formula & case & theory & remark & log10 of the desorption rate constant in s⁻¹ (200 °C) & log10 of the desorption rate constant in s⁻¹ (300 °C) & log10 of the desorption rate constant in s⁻¹ (400 °C) \\
\hline
BCl$_3$/Mo(111) adsorption system & - & detailed balance with unit sticking on RPBE//rev-vdW-DF2 & the same calculation in rev-vdW-DF2 missed its lab check on binding energies & 0.3 & 3.0 & 4.9 \\
cymene adsorbed on Ru(10-15) & cymene: p-cymene & detailed balance with unit sticking on r2SCAN+rVV10//rev-vdW-DF2 & the same calculation in rev-vdW-DF2 missed its lab check on binding energies & -16.9 & -10.5 & -6.1 \\
atomic F adsorbed on Mo/Si-terminated tetragonal MoSi2(110) & - & detailed balance with unit sticking on RPBE//rev-vdW-DF2 & the same calculation in rev-vdW-DF2 missed its lab check on binding energies & -32.8 & -24.6 & -18.8 \\
SiI$_3$CH$_3$ adsorbate on NbSi$_2$(10-12), Si-terminated & - & detailed balance with unit sticking on rev-vdW-DF2 & this method missed its lab check on binding energies; an adsorbed state has a lower form, perhaps behind a barrier & 9.7 & 11.0 & 11.8 \\
cyclo[CH(CH2CH3)CH2CH2CH2CH2] adsorbed on Si-terminated IrSi(011) (axes b < a < c) & - & detailed balance with unit sticking on r2SCAN+rVV10//rev-vdW-DF2 & the same calculation in rev-vdW-DF2 missed its lab check on binding energies & 9.1 & 10.4 & 11.3 \\
MoOCl bound to the (001) face of β-Mo$_2$N terminated by both molybdenum and nitrogen & - & detailed balance with unit sticking on r2SCAN+rVV10//rev-vdW-DF2 & the same calculation in rev-vdW-DF2 missed its lab check on binding energies & -43.3 & -32.5 & -24.9 \\
Ir(C2H4)2(acac) adsorbed on Ir(111) & acac: acetylacetonate & detailed balance with unit sticking on rev-vdW-DF2 & this method missed its lab check on binding energies & -6.1 & -1.5 & 1.6 \\
TiCl4 adsorbed on Si-terminated C49-TiSi2(021) (axes a < c < b) & - & detailed balance with unit sticking on r2SCAN+rVV10//rev-vdW-DF2 & the same calculation in rev-vdW-DF2 missed its lab check on binding energies & 11.5 & 12.1 & 12.5 \\
HI on Al/Rh-terminated RhAl(110) & - & detailed balance with unit sticking on rev-vdW-DF2 & this method missed its lab check on binding energies; some starts fell apart, so it may be short-lived & 8.3 & 9.4 & 10.1 \\
SiI$_3$OCH(CH$_2$N(CH$_3$)$_2$)(CH$_3$) on the NiSi(111) surface terminated by both Ni and Si & - & detailed balance with unit sticking on optB88-vdW//rev-vdW-DF2 & the same calculation in rev-vdW-DF2 missed its lab check on binding energies & 0.5 & 3.8 & 6.1 \\
Al(CH$_3$)Br$_2$ adsorbate on Al$_3$Ti(110), Al-terminated & - & detailed balance with unit sticking on rev-vdW-DF2 & this method missed its lab check on binding energies & -2.1 & 1.2 & 3.5 \\
Rh(CH$_2$CHCH$_2$)$_3$/Rh(211) adsorption system & - & detailed balance with unit sticking on RPBE//rev-vdW-DF2 & the same calculation in rev-vdW-DF2 missed its lab check on binding energies; some starts fell apart, so it may be short-lived & -0.7 & 2.6 & 4.8 \\